Calculated properties

ωB97M-V/C-PCM//B3LYP-D4 with no outer waters predicts that the aqueous equilibrium [SiF2(OH)3]⁻ + HF ⇌ [SiF3(OH)2]⁻ + H2O (remark: not checked against measurements, and ωB97M-V/SMD's mean absolute error on binding constants is 8.1 log units) has a log K at 25 °C of 7.8. DFT-PBEsol gives wurtzite AlN alloyed with B at 4.17% of the cation sites ((0001) layer biaxially strained by 0%, one quasi-random Al46B2N48 structure, one polar domain) (remark: not checked against measurements) a stress-form piezoelectric constant (e33) of 1.56 C/m2, a stress-form piezoelectric constant (e31) of -0.62 C/m2, a stress-form piezoelectric constant (e15) of -0.31 C/m2 and an effective thin-film piezoelectric coefficient e31,f of -1.09 C/m2.